We ran PBE+D3(BJ) on a 2D form of ordered In₀.₅Ga₀.₅S (two layers, parallel, S over a hollow) and found that its interlayer binding energy of the bilayer is 0.286 J/m^2.
When Na₂Ag₂TeSe [P4mm, #99] (1 + 1 superlattice) is calculated with MS2, the calculated E_g is 0.43 eV.
When ordered In₀.₅Al₀.₅As [R3m, #160] is calculated with RPBE, the calculated E_g is 0.51 eV.
We ran AM05 on Ca₃Pb [Pm-3m, #221] (remark: doubtful) and found that its DOS near E_F (about ±0.4 eV) is 0.384 states/eV per atom.